First-principles data

* Ti (P6$_{3}$/mmc), La diffusion by exchange with a vacancy, on Ti's site, paired with a vacancy of Ti: DFT (r2SCAN) μ(La) at the transition state 0.02 Bohr magnetons, defect relaxation volume in the saddle-point configuration 5.3 Å³, minimum La-Ti distance at the transition state 2.84 angstrom